According to LAK on r²SCAN geometries, a Ga atom (bonded to 4 O; 3.36 Å from the defect) at interstitial H (charge +1; as a hydroxyl; nearest metals Ga at 2.4 Å, Ga at 2.5 Å, Ga at 2.9 Å, Ga at 3.1 Å and Zn at 3.3 Å) in amorphous Ga-Zn oxide (Ga:Zn = 5:1) (remark: such values missed their lab check; a learned potential made the glass; the sign means little, as η is near 1) has a ⁷¹Ga QCC (C_Q) of 18.8 MHz.
According to LAK on r²SCAN geometries, a Ga atom (bonded to 4 O; 3.74 Å from the defect) at an O vacancy with one H 4.1 Å away (charge -1; as H on metal; the missing O was bonded to 2 Ga and 1 Zn; the metals nearest to the vacant site are Zn at 1.3 Å, Ga at 1.4 Å, Ga at 2.5 Å, Ga at 3.3 Å and Ga at 3.7 Å) in amorphous gallium-zinc oxide (2:1 Ga:Zn) (remark: such values missed their lab check; a learned potential made the glass; metals trap two of the electrons; includes a lasting rearrangement of the glass) has a ⁷¹Ga QCC (C_Q) of 16.1 MHz.
According to HSE06 on r²SCAN geometries, a Ga atom (neighbours O at 1.85, 1.96, 2.03 and 2.04 Å; H at 1.75 Å; nearest metal Ga at 2.94 Å; 1.75 Å from the defect) at an O vacancy holding two H (charge +2; as one H on metal and a hydroxyl; the missing O was bonded to 1 In and 2 Ga; nearest metals Ga at 1.9 Å, In at 2.2 Å, Ga at 2.5 Å, Ga at 2.8 Å and Ga at 3.6 Å) in amorphous In-Ga oxide (In:Ga = 1:2) (remark: such values missed their lab check; a learned potential made the glass) has a ⁷¹Ga QCC (C_Q) of 22.2 MHz and a quadrupole asymmetry parameter η of 0.76.
According to LAK on r²SCAN geometries, a Ga atom (bonded to 4 O; to 5 O without the defect; 2.96 Å from the defect) at an O vacancy holding two H (charge +2; as one H on metal and a hydroxyl; the missing O was bonded to 2 In and 2 Ga; nearest metals Ga at 2.0 Å, In at 2.3 Å, Ga at 2.3 Å, In at 3.0 Å and In at 3.3 Å) in amorphous In-Ga oxide (In:Ga = 1:1) (remark: such values missed their lab check; a learned potential made the glass; the sign means little, as η is near 1) has a ⁷¹Ga QCC (C_Q) of 30.6 MHz.
According to HSE06 on r²SCAN geometries, a Ga atom (bonded to 4 O; 3.52 Å from the defect) at an O vacancy (charge 0; the missing O was bonded to 3 Ga; nearest metals Ga at 1.2 Å, Ga at 1.7 Å, Ga at 3.0 Å, Zn at 3.1 Å and Ga at 3.5 Å) in amorphous In-Ga-Zn oxide (In:Ga:Zn = 1:4:1) (remark: such values missed their lab check; a learned potential made the glass) has a ⁷¹Ga QCC (C_Q) of 22.9 MHz.
At the HSE06 on r²SCAN geometries level, a Ga atom (bonded to 4 O at 1.82 to 1.86 Å) (the lower in coupling of 2 such) in Ga2O3 in the amorphous phase (defect-free, quenched sample 8) (remark: such values missed their lab check; a learned potential made the glass) shows a ⁷¹Ga QCC (C_Q) of -14.4 MHz.
According to r²SCAN, a Ga atom (bonded to 4 O; 2.97 Å from the defect) at interstitial H (charge -1; as H on metal; nearest metals In at 1.9 Å, In at 1.9 Å, In at 2.8 Å, Ga at 3.0 Å and Ga at 3.1 Å) in amorphous 2:3:1 indium-gallium-zinc oxide (remark: such values missed their lab check; a learned potential made the glass; usually not the lowest form at this charge; includes a lasting rearrangement of the glass) has a ⁷¹Ga QCC (C_Q) of -14.2 MHz and a quadrupole asymmetry parameter η of 0.39.
At the HSE06 on r²SCAN geometries level, a Ga atom (bonded to 5 O; 3.87 Å from the defect) at an O vacancy (charge 0; the missing O was bonded to 3 Ga; nearest metals Ga at 1.7 Å, Ga at 2.2 Å, Ga at 2.2 Å, Ga at 3.4 Å and Ga at 3.5 Å) in amorphous In-Ga oxide (In:Ga = 1:5) (remark: such values missed their lab check; a learned potential made the glass; includes a lasting rearrangement of the glass) shows a ⁷¹Ga QCC (C_Q) of 21.0 MHz.